r2SCAN+rVV10 predicts that a surface Hf atom (bonded to 6 O, and to Br of the adsorbate; 1.9 Å below the adsorbate-free surface's top heavy atom) beside intact adsorbed HBr on OH-terminated m-HfO2(-111) (terminal OH: 2.3 nm⁻², bridging OH: 2.3 nm⁻²) (adsorbate coverage of 0.76 per nm²) (remark: at best metastable, as a reacted form is lower) has a d_min(Hf–O) of 2.00 angstrom, a longest Hf–O bond length of 2.25 angstrom and a Hf(surface)-Br(adsorbate) bond distance of 3.20 angstrom.